Within r²SCAN, an O atom (bonded to 4 In; 3.27 Å from the defect) at an O vacancy holding one H (charge +1; as H on metal; the missing O was bonded to 1 In, 1 Ga and 2 Zn; nearest metals Ga at 1.9 Å, In at 2.3 Å, Zn at 2.6 Å, Zn at 3.1 Å and In at 3.6 Å) in a-InGaZnO4 (remark: not checked against measurements; a learned potential made the glass; includes a lasting rearrangement of the glass; without the cell's charged background, about 0.2 eV higher per unit of positive charge; with the core hole its sign may differ) is found to have an initial-state O 1s core-level shift (CLS) from the mean O binding energy in the defect-free film of 0.45 eV and an initial-state oxygen 1s core-electron binding energy minus that of the same atom without the defect of 0.04 eV.